{"formula": "lithium calcium germanide (Li2CaGe)", "sg": "Fm-3m, cubic", "xc": "DFT-LDA", "computed band gap [eV]": 0.0}
{"formula": "Li2TeCl6", "sg": "P-31m, trigonal", "case": "ultrathin sheet, N = 3 layers", "xc": "HISS+SOC", "computed band gap [eV]": 3.6}
{"formula": "Y4SiAs2Se", "sg": "I-4m2, tetragonal", "case": "(100) facet, 14.3 Å thick film", "xc": "r²SCAN+D3(BJ)", "computed band gap [eV]": 0.0}
{"formula": "Ti3Fe5RuGe3", "sg": "Imm2", "xc": "HSE", "computed band gap [eV]": 1.6}
{"formula": "YFBr2", "sg": "P63/mmc, hexagonal", "case": "ultrathin sheet, N = 2 layers", "xc": "DFT-LDA", "computed band gap [eV]": 3.7}
{"formula": "Ru2Al3 intermetallic", "sg": "I4/mmm, tetragonal", "case": "(101) facet, 12.0 Å thick film", "xc": "r²SCAN", "computed band gap [eV]": 0.0}
{"formula": "strontium tin telluride (SrSn2Te3)", "sg": "P-3m1, trigonal", "case": "(11-20) facet, 4.5 Å thick film", "xc": "GGA-PBEsol", "computed band gap [eV]": 1.7}
{"formula": "TaW4Mo4 intermetallic", "sg": "I4/mmm, tetragonal", "case": "(100) facet, 18.9 Å thick film", "xc": "r²SCAN+SOC", "computed band gap [eV]": 0.0}
{"formula": "Ag2Cu3Al", "sg": "P2/m", "case": "(110) surface, 9.4 Å film", "xc": "HSE12", "computed band gap [eV]": 0.0}
{"formula": "KFeAgF6", "sg": "C2", "case": "(100) surface, 5.9 Å film", "xc": "HSE", "computed band gap [eV]": 3.1}
{"formula": "barium rhodium antimonide (BaRh2Sb)", "sg": "R-3m, rhombohedral", "case": "(10-10) facet, 7.8 Å thick film", "xc": "HSE", "computed band gap [eV]": 0.0}
{"formula": "Cd4ZnSe2Te3", "sg": "R3m, rhombohedral", "xc": "HSE", "computed band gap [eV]": 1.1}
{"formula": "Sc2Si3Ge3", "sg": "C2/m, monoclinic", "xc": "r²SCAN+SOC", "computed band gap [eV]": 0.0}
{"formula": "Sc5AsSe5", "sg": "C2/m", "case": "(100) surface, 11.4 Å film", "xc": "HSE12s", "computed band gap [eV]": 0.0}
{"formula": "zirconium tantalum carbide (ZrTaC2)", "sg": "Pmmn, orthorhombic", "case": "(010) facet, 4.6 Å thick film", "xc": "r²SCAN+rVV10", "computed band gap [eV]": 0.0}
{"formula": "Cu8Al3", "sg": "C2/m", "case": "(100) surface, 11.9 Å film", "xc": "r²SCAN+D3(BJ)", "computed band gap [eV]": 0.0}
{"formula": "Ta2TiW3Mo10", "sg": "Pmmm", "xc": "HSE", "computed band gap [eV]": 0.0}
{"formula": "HT-TiPtGe", "sg": "Pnma", "xc": "BEEF-vdW", "computed band gap [eV]": 0.0}
{"formula": "Ga3Al2P2Sb3", "sg": "Cm", "case": "(010) surface, 6.2 Å film", "xc": "PBEsol+D3(BJ)", "computed band gap [eV]": 0.1}
{"formula": "Ag2SO3 (silver(I) sulfite)", "sg": "P21/c, monoclinic", "xc": "HSE12", "computed band gap [eV]": 4.2, "experiment": "optical gap 3.31 eV (powder, UV-vis diffuse reflectance)"}
{"formula": "Ga7N3Sb2As2", "sg": "P1, triclinic", "xc": "HSE", "computed band gap [eV]": 0.8}
{"formula": "W3SiO8", "sg": "Immm", "xc": "WC", "computed band gap [eV]": 0.0}
{"formula": "VMo4GeSi2", "sg": "I4/mcm, tetragonal", "xc": "HSE", "computed band gap [eV]": 0.0}
{"formula": "Mn3Co5Ni2 intermetallic", "sg": "P4/mmm, tetragonal", "case": "(110) facet, 6.9 Å thick film", "xc": "HSE", "remark": "not the ground state", "computed band gap [eV]": 0.0}